{"formula": "RhH(PF3)3* → Rh(PF3)3* + H* step on the Si-terminated RhSi(011) slab (MnP prototype, axes b < a < c)", "xc": "harmonic transition-state theory on r2SCAN+rVV10//rev-vdW-DF2", "remark": "the same calculation in rev-vdW-DF2 missed its lab check on barriers", "log10 of the forward rate constant in s⁻¹ (200 °C)": 12.9, "log10 of the forward rate constant in s⁻¹ (300 °C)": 12.9, "log10 of the forward rate constant in s⁻¹ (400 °C)": 13.0, "log10 of the backward rate constant in s⁻¹ (300 °C, per site at unit coverages)": 10.0}
{"formula": "decomposition of adsorbed cyclo[CCCH2CHCHCHCHCH] to adsorbed cyclo[CCCHCHCHCHCHCH] and adsorbed H on Si-terminated IrSi(011) (cell axes b < a < c)", "xc": "RPBE//rev-vdW-DF2", "remark": "not checked against measurements", "reaction energy (each species adsorbed separately) [eV]": 0.78}